CsCmO3 [Pm-3m]
functional: DFT-r2SCAN
Re εr at 633 nm wavelength: -3.3
imaginary permittivity ε″ at 633 nm: 3.4

La2YP3 [I4/mmm]
functional: r2SCAN+rVV10
Re εr at 633 nm wavelength: 8.4
imaginary permittivity ε″ at 633 nm: 8.5

NbCo2Rh [P4/mmm]
functional: DFT-r2SCAN
Re εr at 633 nm wavelength: 13
imaginary permittivity ε″ at 633 nm: 52

La3YAl8 [R3m]
functional: DFT-r2SCAN
Re εr at 633 nm wavelength: -2.2
imaginary permittivity ε″ at 633 nm: 25

Ca2Pd2Cu [Fdd2]
functional: DFT-r2SCAN
Re εr at 633 nm wavelength: -2.8
imaginary permittivity ε″ at 633 nm: 11

SrCaMg2Ni [P4/mmm]
functional: DFT-r2SCAN
Re εr at 633 nm wavelength: -3.3
imaginary permittivity ε″ at 633 nm: 14

Th2OsAg [P21/m]
functional: DFT-r2SCAN
Re εr at 633 nm wavelength: 0.58
imaginary permittivity ε″ at 633 nm: 20

SrRhSi2 [Cmcm]
functional: DFT-r2SCAN
Re εr at 633 nm wavelength: -3.2
imaginary permittivity ε″ at 633 nm: 9.1

Sc3PdO [I4/mcm]
functional: DFT-r2SCAN
Re εr at 633 nm wavelength: 2.6
imaginary permittivity ε″ at 633 nm: 13

MnNi2 [I41/amd]
functional: DFT-r2SCAN
Re εr at 633 nm wavelength: -1.7
imaginary permittivity ε″ at 633 nm: 23

Mo3RhB3 [Cmcm]
functional: DFT-r2SCAN
Re εr at 633 nm wavelength: -3.9
imaginary permittivity ε″ at 633 nm: 31

Y2Pd3Ga4 [Cmce]
functional: DFT-r2SCAN
Re εr at 633 nm wavelength: -9.2
imaginary permittivity ε″ at 633 nm: 13

IrIBr6 [C2/m]
functional: r2SCAN+rVV10
Re εr at 633 nm wavelength: 4.1
imaginary permittivity ε″ at 633 nm: 4.9

SrPdIn5 [P4/mmm]
functional: DFT-r2SCAN
Re εr at 633 nm wavelength: -20
imaginary permittivity ε″ at 633 nm: 20

CaIn2Ga2 [I4/mmm]
functional: DFT-r2SCAN
Re εr at 633 nm wavelength: -1.7
imaginary permittivity ε″ at 633 nm: 36

Cu5Zn2Si [I4/mmm]
functional: DFT-r2SCAN
Re εr at 633 nm wavelength: -9.1
imaginary permittivity ε″ at 633 nm: 13

Mn2FeNi [I-4m2]
functional: DFT-r2SCAN
Re εr at 633 nm wavelength: 7.4
imaginary permittivity ε″ at 633 nm: 23

cubic TiS2 [Fd-3m]
functional: DFT-r2SCAN
Re εr at 633 nm wavelength: 1.7
imaginary permittivity ε″ at 633 nm: 18

Ti2Fe2Rh2InGa [P-4m2]
functional: DFT-r2SCAN
Re εr at 633 nm wavelength: 5.8
imaginary permittivity ε″ at 633 nm: 18

Zr4PdZn3 [P4/mmm]
functional: DFT-r2SCAN
Re εr at 633 nm wavelength: 0.75
imaginary permittivity ε″ at 633 nm: 22

Zr4CuN2 [Cmcm]
functional: DFT-r2SCAN
Re εr at 633 nm wavelength: 2.3
imaginary permittivity ε″ at 633 nm: 18

La6CoSn2 [Fm-3m]
functional: DFT-r2SCAN
Re εr at 633 nm wavelength: -0.23
imaginary permittivity ε″ at 633 nm: 16

ScAu8Zn4 [I4/mmm]
functional: DFT-r2SCAN
Re εr at 633 nm wavelength: -16
imaginary permittivity ε″ at 633 nm: 16

Sm4Pd10In21 [C2/m]
functional: DFT-r2SCAN
Re εr at 633 nm wavelength: -4.0
imaginary permittivity ε″ at 633 nm: 25